Calculated properties

We ran r2SCAN+rVV10 on a film of monoclinic V2O5(001) on rhombohedral SbI3(0001) and found that its work of separation is 0.180 J/m², its shortest distance across is 3.11 Å and its interface dipole is 1.19 eV.
When RuAl(110) in contact with W2C(101) is calculated with r2SCAN+rVV10, the work of separation is 4.07 J/m², the work of adhesion (at most twice the metal's surface energy) is 4.07 J/m², the contact angle is 59.6 degrees and the spacing is 1.94 Å.
When bilayer As2S3 (group 2) is calculated with r2SCAN+rVV10, the work of separation is 0.257 J/m², the shear stiffness is 8.76 GPa/nm and the gap between the layers' outermost nuclei is 2.41 Å.
When the (021) surface of MgZr3N (#63) is calculated with r²SCAN, the surface energy is 1.7 J/m².
We ran r2SCAN+rVV10 on a film of tetragonal MgF2(100) on cubic CsHgF3(100) and found that its work of separation is 0.689 J/m², its shortest distance across is 2.03 Å and its interface dipole is 1.98 eV.
We ran r2SCAN+rVV10 on a film of hexagonal Ru(0001) on rhombohedral Ba3As2O8(0001) and found that its shortest distance across is 2.17 Å and its interface dipole is 3.44 eV.
We ran r2SCAN with HSE06 band edges on W/CdTe(001) (remark: this method failed a lab check: a barrier's change between two contacts on one III–V crystal; this method failed a lab check: a barrier's change between two nitrides or other such compounds on Si or Ge) and found that its electron barrier is 0.701 eV and its hole barrier is 0.542 eV. When W on CdTe is measured, the Schottky barrier for holes is 1.05 eV.
When a film of bct In(110) on trigonal BiPO4(10-10) is calculated with r2SCAN+rVV10, the shortest distance across is 2.24 Å.